Computed values

* HfZr2CrN4 (space group C2): MACE-MPA-0 (machine-learned potential) isotropic shear modulus μ (Hill approximation) 115.4 GPa, E_VRH 296.9 GPa, polycrystalline Poisson's ratio ν (Hill average) 0.286, polycrystalline P-wave velocity 6.691 km s⁻¹, speed of sound (shear waves, polycrystal) 3.660 km s⁻¹, θ_D from elastic constants 541.5 K
* W4CoP (space group P4/mcc): PET-OMat-S (machine-learned potential) isotropic shear modulus μ (Hill approximation) 98.97 GPa, E_VRH 265.4 GPa, elastic tensor component C11 410.4 GPa, elastic tensor component C12 246.6 GPa, elastic tensor component C13 194.8 GPa, elastic tensor component C33 414.1 GPa
* Os4Rh5 (space group I4/mmm): PET-OMat-S (machine-learned potential) isotropic shear modulus μ (Hill approximation) 171.6 GPa, E_VRH 430.1 GPa, elastic tensor component C11 539.5 GPa, elastic tensor component C12 125.9 GPa, elastic tensor component C13 207.2 GPa, elastic tensor component C33 456.9 GPa
* Ba3Ga4Si2 (space group C2/m): SevenNet-l3i5 (machine-learned potential) isotropic shear modulus μ (Hill approximation) 17.86 GPa, E_VRH 46.66 GPa, polycrystalline Poisson's ratio ν (Hill average) 0.306, polycrystalline P-wave velocity 3.610 km s⁻¹, speed of sound (shear waves, polycrystal) 1.908 km s⁻¹, θ_D from elastic constants 208.9 K
* Ni3CoPt4 (space group C2/m): EAM (force field) isotropic shear modulus μ (Hill approximation) 58.76 GPa, E_VRH 161.8 GPa, polycrystalline Poisson's ratio ν (Hill average) 0.377, polycrystalline P-wave velocity 4.227 km s⁻¹, speed of sound (shear waves, polycrystal) 1.880 km s⁻¹, θ_D from elastic constants 270.9 K
* VTaSiC3 (space group P3m1): PET-MAD-S 1.6 (machine-learned potential) isotropic shear modulus μ (Hill approximation) 101.5 GPa, E_VRH 261.8 GPa, elastic tensor component C11 362.6 GPa, elastic tensor component C12 104.9 GPa, elastic tensor component C13 138.7 GPa, elastic tensor component C33 387.0 GPa
* Hf2MnNi2 (space group Immm): MACE-MPA-0 (machine-learned potential) isotropic shear modulus μ (Hill approximation) 42.89 GPa, E_VRH 116.4 GPa, polycrystalline Poisson's ratio ν (Hill average) 0.357, polycrystalline P-wave velocity 4.140 km s⁻¹, speed of sound (shear waves, polycrystal) 1.954 km s⁻¹, θ_D from elastic constants 261.7 K
* SrLaRu2Ge2 (space group P4mm): MACE-MPA-0 (machine-learned potential) isotropic shear modulus μ (Hill approximation) 36.05 GPa, E_VRH 88.21 GPa, elastic tensor component C11 135.7 GPa, elastic tensor component C12 53.25 GPa, elastic tensor component C13 26.94 GPa, elastic tensor component C33 54.10 GPa
* copper molybdate-III (space group P-1): PBEsol (remark: not the ground state) isotropic shear modulus μ (Hill approximation) 47.66 GPa, E_VRH 122.7 GPa, polycrystalline Poisson's ratio ν (Hill average) 0.287, polycrystalline P-wave velocity 5.323 km s⁻¹, speed of sound (shear waves, polycrystal) 2.910 km s⁻¹, θ_D from elastic constants 434.5 K
* Co2AlSi2 (space group P-3m1): MACE-MPA-0 (machine-learned potential) isotropic shear modulus μ (Hill approximation) 92.89 GPa, E_VRH 238.8 GPa, elastic tensor component C11 300.7 GPa, elastic tensor component C12 99.91 GPa, elastic tensor component C13 115.2 GPa, elastic tensor component C33 433.6 GPa
* Ca5Cd4Al (space group P4/mmm): PBEsol isotropic shear modulus μ (Hill approximation) 23.12 GPa, E_VRH 57.26 GPa, elastic tensor component C11 52.66 GPa, elastic tensor component C12 28.36 GPa, elastic tensor component C13 28.36 GPa, elastic tensor component C33 52.80 GPa
* Cd4S2SeTe (space group P3m1): LDA isotropic shear modulus μ (Hill approximation) 15.60 GPa, E_VRH 42.80 GPa, elastic tensor component C11 77.22 GPa, elastic tensor component C12 47.27 GPa, elastic tensor component C13 40.60 GPa, elastic tensor component C33 89.90 GPa
* PbHgSe2 (space group C2/m): MACE-MPA-0 (machine-learned potential) isotropic shear modulus μ (Hill approximation) 10.41 GPa, E_VRH 29.00 GPa, polycrystalline Poisson's ratio ν (Hill average) 0.393, polycrystalline P-wave velocity 2.608 km s⁻¹, speed of sound (shear waves, polycrystal) 1.095 km s⁻¹, θ_D from elastic constants 122.8 K
* BaCrSe3 (space group Pm-3m), on the lattice of BaMoSe3: PET-OMat-S (machine-learned potential) isotropic shear modulus μ (Hill approximation) 8.34 GPa, E_VRH 23.52 GPa, elastic tensor component C11 54.80 GPa, elastic tensor component C12 38.32 GPa, elastic tensor component C44 8.40 GPa, polycrystalline Poisson's ratio ν (Hill average) 0.410
* TaRh (space group R-3m): PET-MAD-S 1.6 (machine-learned potential) isotropic shear modulus μ (Hill approximation) 44.04 GPa, E_VRH 123.7 GPa, total energy with respect to the Pmma structure 189.0 meV/atom, polycrystalline Poisson's ratio ν (Hill average) 0.405, polycrystalline P-wave velocity 4.313 km s⁻¹, speed of sound (shear waves, polycrystal) 1.726 km s⁻¹
* Sr8InN4 (space group R-3m): PET-OMAD-S (machine-learned potential) isotropic shear modulus μ (Hill approximation) 10.47 GPa, E_VRH 26.90 GPa, elastic tensor component C11 60.82 GPa, elastic tensor component C12 19.44 GPa, elastic tensor component C13 7.11 GPa, elastic tensor component C33 23.32 GPa
* ScGa3Al2N6 (space group C222): r²SCAN isotropic shear modulus μ (Hill approximation) 91.67 GPa, E_VRH 236.9 GPa, polycrystalline Poisson's ratio ν (Hill average) 0.292, polycrystalline P-wave velocity 8.157 km s⁻¹, speed of sound (shear waves, polycrystal) 4.421 km s⁻¹
* Ag2AlGaSSe3 (space group P1): PET-MAD-S 1.6 (machine-learned potential) isotropic shear modulus μ (Hill approximation) 16.11 GPa, E_VRH 43.33 GPa, polycrystalline Poisson's ratio ν (Hill average) 0.345, polycrystalline P-wave velocity 3.660 km s⁻¹, speed of sound (shear waves, polycrystal) 1.780 km s⁻¹, θ_D from elastic constants 207.2 K
* V5MoC4 (space group P4/m): GFN1-xTB (tight binding) isotropic shear modulus μ (Hill approximation) 57.31 GPa, E_VRH 154.3 GPa, elastic tensor component C11 228.5 GPa, elastic tensor component C12 143.0 GPa, elastic tensor component C13 119.6 GPa, elastic tensor component C33 288.9 GPa
* C6H9GaF3NO (space group P21/c): r2SCAN+D3(BJ) isotropic shear modulus μ (Hill approximation) 7.24 GPa, E_VRH 18.70 GPa, polycrystalline Poisson's ratio ν (Hill average) 0.291
* TiVSi (space group P4/nmm), constrained to the HfVSi lattice: SevenNet-0 (machine-learned potential) isotropic shear modulus μ (Hill approximation) 28.24 GPa, E_VRH 77.46 GPa, elastic tensor component C11 105.0 GPa, elastic tensor component C12 98.59 GPa, elastic tensor component C13 79.72 GPa, elastic tensor component C33 195.4 GPa
* cadmium orthogermanate (Cd2GeO4) (space group I4/mmm): MACE-MPA-0 (machine-learned potential) isotropic shear modulus μ (Hill approximation) 55.86 GPa, E_VRH 148.6 GPa, elastic tensor component C11 192.7 GPa, elastic tensor component C12 90.72 GPa, elastic tensor component C13 130.7 GPa, elastic tensor component C33 259.9 GPa
* BaZrAs2 (space group P63/mmc): SevenNet-l3i5 (machine-learned potential) isotropic shear modulus μ (Hill approximation) 28.96 GPa, E_VRH 75.91 GPa, elastic tensor component C11 94.51 GPa, elastic tensor component C12 43.69 GPa, elastic tensor component C13 55.43 GPa, elastic tensor component C33 109.0 GPa
* Mg2Hg2S3Se (space group Cmm2), on the lattice of Mg2Cd2S3Se: PBEsol isotropic shear modulus μ (Hill approximation) 15.23 GPa, E_VRH 42.08 GPa, polycrystalline Poisson's ratio ν (Hill average) 0.382, polycrystalline P-wave velocity 3.876 km s⁻¹, speed of sound (shear waves, polycrystal) 1.694 km s⁻¹
* IrAlF6 (space group R-3): SevenNet-0 (machine-learned potential) isotropic shear modulus μ (Hill approximation) 29.93 GPa, E_VRH 67.60 GPa, elastic tensor component C11 63.40 GPa, elastic tensor component C12 -9.70 GPa, elastic tensor component C13 29.10 GPa, elastic tensor component C33 82.76 GPa
* MoPd3 (space group R-3m): EAM (force field) isotropic shear modulus μ (Hill approximation) 32.83 GPa, E_VRH 91.55 GPa, elastic tensor component C11 202.6 GPa, elastic tensor component C12 117.6 GPa, elastic tensor component C13 106.7 GPa, elastic tensor component C33 233.6 GPa
* ordered NaBr0.5I0.5 (space group P4/mmm): SevenNet-l3i5 (machine-learned potential) isotropic shear modulus μ (Hill approximation) 8.44 GPa, E_VRH 21.65 GPa, total energy with respect to the Imma structure 6.41 meV/atom, polycrystalline Poisson's ratio ν (Hill average) 0.282, polycrystalline P-wave velocity 2.883 km s⁻¹, speed of sound (shear waves, polycrystal) 1.590 km s⁻¹
* Cs2TlAlCl6 (space group Fm-3m), constrained to the Cs2TlRhCl6 lattice: r²SCAN isotropic shear modulus μ (Hill approximation) 10.15 GPa, E_VRH 26.99 GPa, elastic tensor component C11 54.64 GPa, elastic tensor component C12 12.35 GPa, elastic tensor component C44 5.91 GPa
* Ru2PtNiAl4 (space group P4mm): MACE-MPA-0 (machine-learned potential) isotropic shear modulus μ (Hill approximation) 89.52 GPa, E_VRH 232.0 GPa, elastic tensor component C11 283.7 GPa, elastic tensor component C12 139.4 GPa, elastic tensor component C13 140.1 GPa, elastic tensor component C33 300.7 GPa
* Nb5Mo4 (space group P-3m1): PET-OMat-S (machine-learned potential) isotropic shear modulus μ (Hill approximation) 54.86 GPa, E_VRH 151.2 GPa, polycrystalline Poisson's ratio ν (Hill average) 0.378, polycrystalline P-wave velocity 5.521 km s⁻¹, speed of sound (shear waves, polycrystal) 2.446 km s⁻¹, θ_D from elastic constants 319.2 K
* In2AlAs3 (space group P-3m1): PET-OMAD-S (machine-learned potential) isotropic shear modulus μ (Hill approximation) 28.27 GPa, E_VRH 74.61 GPa, polycrystalline Poisson's ratio ν (Hill average) 0.320, polycrystalline P-wave velocity 4.105 km s⁻¹, speed of sound (shear waves, polycrystal) 2.114 km s⁻¹, θ_D from elastic constants 255.2 K
* Zn3Hg2S4Se (space group I-4m2): Stillinger-Weber (force field) isotropic shear modulus μ (Hill approximation) 20.33 GPa, E_VRH 55.72 GPa, elastic tensor component C11 109.2 GPa, elastic tensor component C12 50.18 GPa, elastic tensor component C13 58.02 GPa, elastic tensor component C33 93.11 GPa